First-principles data

formula	symmetry	functional	remark	result	lab value
rock-salt SiC	Fm-3m	PET-MAD-S 1.6 (machine-learned potential)	-	E − E_ZB 798.8 meV/atom	-
Ga2InSb3	P63mc	LDA	-	C44 22.58 GPa; ν_VRH 0.276; Vickers hardness (empirical model) 4.069 GPa; longitudinal wave velocity of the polycrystalline aggregate 3.889 km s⁻¹; polycrystalline transverse sound velocity 2.163 km s⁻¹; θ_D^el 231.4 K	-
rock-salt GaP	-	PBE+D3	doubtful: it includes the strain energy of another functional's geometry	E_form -0.06 eV/atom	GaP (zincblende, F-43m): formation enthalpy -100.4 kJ/mol (298.15 K)
Sn	Ia-3	GFN1-xTB (tight binding)	without LO-TO splitting	highest optical phonon frequency at Γ 218 cm-1	Sn (β-Sn, I41/amd): highest zone-centre phonon 126.6 cm⁻¹ (Γ5 mode, zero-pressure value of fit to pressure data, Raman spectroscopy)